First-principles data

HSE06 hybrid DFT predicts that Si6GeC5 (P31m) (+3% shear strain between [1-100] and [0001]) has a theoretical lowest direct band-gap energy E_dir of 2.203 eV, an E(ε) − E(0) of 4.177 meV/atom and a tangential stress of 3.810 GPa.
DFT (PBEsol) predicts that Mg4ZnO5 (I4/mmm) has a volume of 9.4 Å3/atom.
DFT (PBEsol) gives ScLiSTe (R3̄m, no. 166) a lowest zone-centre optic mode frequency (negative when imaginary) of 63.09 cm⁻¹, a mean clamped-ion dielectric constant of 8.701 and an orientationally averaged refractive index in the long-wavelength limit of 2.950.
DFT (PBEsol) gives YNbO4 (I41/amd) a formation enthalpy of -3.18 eV atom⁻¹.
DFT (PBEsol) predicts that Sr₄PtPd (C2/m, no. 12) has a formation enthalpy of -0.46 eV atom⁻¹.
r2SCAN meta-GGA predicts that SiGe (P6̄m2, no. 187) has a volume of 21.3 Å3/atom.
AM05 gives VW₂N₃ (Cm, no. 8) a density of states within about 0.2 eV of the Fermi energy of 0.510 states/eV per atom.
DFT (PBEsol) gives ZrHf₂NbN₄ (P4/mmm, no. 123) a volume of 11.3 Å3/atom.
PET-OMAD-S (machine-learned potential) gives HfZrO4 (Pmn21) (+1.5% uniaxial strain along [100]) an E(ε) − E(0) of 1.709 meV/atom and an applied uniaxial stress (σ > 0 for tension) of 3.679 GPa.
PET-MAD-S 1.6 (machine-learned potential) gives Sr₂Tl₃GaP₄ (Cm, no. 8) a G_Hill of 32.47 GPa, an isotropic Young's modulus in the Voigt–Reuss–Hill (VRH) scheme of 80.30 GPa, an ω_max(Γ) of the simulation cell of 291.3 cm⁻¹, a mixing enthalpy with respect to R3̄m SrGa₂P₂ and R3̄m SrTl₂P₂ of 5.884 meV/atom, a Poisson's ratio (Voigt–Reuss–Hill average) of 0.237 and an isotropic aggregate VP of 3.912 km s⁻¹.
PET-OMAD-S (machine-learned potential) gives PdTe2 (P-3m1) a G_Hill of 27.83 GPa, an isotropic Young's modulus in the Voigt–Reuss–Hill (VRH) scheme of 74.39 GPa, a stiffness matrix element C11 of 130.6 GPa, a stiffness matrix element C12 of 53.20 GPa, a stiffness matrix element C13 of 58.09 GPa and a stiffness matrix element C33 of 91.02 GPa.
rVV10 gives TiSnO (P3m1, no. 156) a lowest zone-centre optic mode frequency (negative when imaginary) of 68.85 cm⁻¹.
SCAN gives Pd₅AlGe (P4/mmm, no. 123) (at the lattice parameters of Pd₅SnGe) a density of states within about 0.2 eV of the Fermi energy of 0.336 states/eV per atom.
WC predicts that Sc₂NiAs (Amm2, no. 38) (-3% (001) biaxial strain) has a density of states within about 0.2 eV of the Fermi energy of 0.656 states/eV per atom and a Fermi velocity averaged over the Fermi surface of 2.684 10⁵ m/s.
r2SCAN meta-GGA gives InGaAlBSb₄ (P222, no. 16) a formation enthalpy of 0.03 eV atom⁻¹.
DFT (PBEsol) predicts that MgZnO₂ (R3m, no. 160) (+1.2% (101̄0) biaxial strain) has an E(ε) − E(0) of 1.635 meV/atom and a mean in-plane normal stress in the tension-positive convention of 2.209 GPa.
vdW-DF-C09 gives Ti₃RuRh₂ (P4/mmm, no. 123) a density of states within about 0.4 eV of the Fermi energy of 1.111 states/eV per atom.
r2SCAN meta-GGA predicts that SrTaN₂ (R3̄m, no. 166) has a basal-plane ρe-ph at 300 K of 50.28 μΩ·cm, a c-axis electron-phonon resistivity at 300 K of 73.53 μΩ·cm, a λep of 1.082 and an electron mean free path (EMFP) at 300 K of 2.279 nm.
DFT (PBEsol) gives NaAuSe₂ (C2/m, no. 12) a formation enthalpy of -0.47 eV atom⁻¹.
HSE06 hybrid DFT predicts that BGa₃P₃Sb (P3m1, no. 156) has a density of states within about 0.2 eV of the Fermi energy of 0.130 states/eV per atom.
r2SCAN meta-GGA gives Ti₂Ge₃C₅ (P3m1, no. 156) an effective mass of electrons of 1.02 m_0.
BLYP predicts that BaLa₂InN (P4/mmm, no. 123) (remark: doubtful: it includes the strain energy of another functional's geometry) has a formation enthalpy of -0.79 eV atom⁻¹.
r2SCAN meta-GGA gives KN3 (R-3m) a harmonic mean of the directional hole effective masses of 2.339 m_0.
rVV10 predicts that Zr₃S₂Te₄ (P3m1, no. 156) has a stiffness matrix element C33 of 41.36 GPa, a stiffness matrix element C44 of 11.08 GPa and a Poisson's ratio (Voigt–Reuss–Hill average) of 0.250.